Computed values

tetragonal carbon diselenide (No. 136), at a pressure of 1 GPa by HSE06+D3 => D_calc 3.226 g/cm³, average distance from each atom to its closest neighbor 1.683 Å, shortest C–X distance (X any atom) 1.683 Å
trigonal PtTiVSe₆ (No. 156) by rev-vdW-DF2 => D_calc 6.700 g/cm³, average distance from each atom to its closest neighbor 2.534 Å, a-axis lattice constant 3.585 Å, lattice parameter c 17.09 Å, average distance from the Ti site to its 6 nearest neighbors 2.570 Å
trigonal In₃Pt₂Co (No. 164) by PBEsol => D_calc 13.09 g/cm³, average distance from each atom to its closest neighbor 2.737 Å, a-axis lattice constant 4.545 Å, lattice parameter c 5.625 Å, average distance from the Pt site to its 14 nearest neighbors 2.997 Å
spinel zinc gallium oxide by PBEsol => D_calc 6.129 g/cm³, average distance from each atom to its closest neighbor 1.980 Å, a-axis lattice constant 8.352 Å, average distance from the Ga site to its 6 nearest neighbors 1.997 Å [measured: density 6.15 g/cm³, a = 8.32 Å (spinel)]
orthorhombic Fe₄TiHf₂Ge₄ (No. 71) by PBEsol => D_calc 9.704 g/cm³, average distance from each atom to its closest neighbor 2.448 Å, a-axis lattice constant 3.828 Å, b 6.482 Å, lattice parameter c 12.67 Å, average distance from the Ti site to its 6 nearest neighbors 2.691 Å
monoclinic carbon dioxide (No. 14) by PBEsol => D_calc 3.282 g/cm³, average distance from each atom to its closest neighbor 1.367 Å, a-axis lattice constant 7.209 Å, b 6.874 Å, lattice parameter c 7.189 Å, ∠(a, c) of the conventional cell 90.48 degrees [measured: CO2 (solid, Pa-3): density 1.6 g/cm³]
CsRbCdNiF6 (F-43m), spins alternating (001) planes by r²SCAN => D_calc 5.348 g/cm³, average distance from each atom to its closest neighbor 2.251 Å
trirutile Cr₂TeO₆, magnetic moments reversed on every other (100) plane by r²SCAN => D_calc 5.807 g/cm³, average distance from each atom to its closest neighbor 1.940 Å